DFT results

KPSn [P6₃mc] by r²SCAN → shear modulus 21 GPa, Young's modulus 52 GPa
RbY3Hf2O9 [P21/m] by r²SCAN+rVV10 (remark: with most of the surface rearranged) → mean surface energy of the equilibrium shape 0.89 J/m², share of the equilibrium shape on its main form of face 50 %, flatness of the equilibrium shape 1.34, elongation of the equilibrium shape 1.43, sphericity of the equilibrium shape 0.80, formation energy of a 5 nm particle -3.535 eV per atom
Al₂O₅Sr₃Te [P4/mmm] by r²SCAN → shear modulus 68 GPa, Young's modulus 168 GPa
InMnRu₂ [I4/mmm] by r²SCAN → volume 15.9 Å³ per atom